a-InGaZnO₄ at a low density of 4.75 g/cm³, O atom (bonded to 2 In and 1 Ga; 2.62 Å from the defect) at interstitial H (charge -1; as H on metal; nearest metals In at 1.9 Å, Zn at 1.9 Å, In at 2.3 Å, Ga at 3.1 Å and In at 3.3 Å) by HSE06 on r²SCAN geometries (remark: such values missed their lab check; a learned potential made the glass; usually not the lowest form at this charge; includes a lasting rearrangement of the glass) -> quadrupole coupling C_Q of ¹⁷O 4.34 MHz